DFT results

| crystal | space group | case | functional | remark | formation energy [eV per atom] |
|---|---|---|---|---|---|
| monoclinic Fe₂Au₆Ni | C2/m | - | DFT (PBEsol) | - | 0.10 |
| rhombohedral CoNi₂Si₄ | R3̄m | - | DFT (r2SCAN) | - | -0.31 |
| Tl2SeCl4Br2 | I4/mmm | - | DFT (PBEsol) | - | -0.68 |
| hexagonal Zr₃PdNiCuAl₃ | P6̄ | - | DFT (PBEsol) | - | -0.64 |
| Ti5Ga2 | C2/m | - | PET-OMat-S (machine-learned potential) | - | -0.32 |
| YSiGe | P-6m2 | P-6m2 order with 100% unlike pairs | DFT (r2SCAN) | - | -0.50 |
| monoclinic cobalt antimony sulfide | P2₁/c | - | LAK | doubtful: it includes the strain energy of another functional's geometry | -0.22 |
| Mg4Zr4NiPd7 | Cm | - | SevenNet-0 (machine-learned potential) | - | -0.61 |
| rhombohedral Hf₃Ru₄Sb | R3̄m | - | SevenNet-0 (machine-learned potential) | - | -0.65 |
| ScMnO3 | P21/c | - | DFT (PBEsol) | not the ground state | -2.65 |
| cubic NbAu₂Zn | Fm3̄m | - | DFT (PBEsol) | - | -0.08 |
| monoclinic scandium niobate | C2/c | - | DFT (r2SCAN) | - | -3.38 |
| YScSe | P4/nmm | - | PET-MAD-S 1.6 (machine-learned potential) | - | -1.20 |
| rhombohedral In₆AlN₃As₄ | R3m | - | DFT (r2SCAN) | - | 0.11 |
| TiIrRhAl | I-4m2 | - | RPA@r2SCAN | - | -1.02 |
| LaTaN2O | P4mm | - | RPA@r2SCAN | - | -2.00 |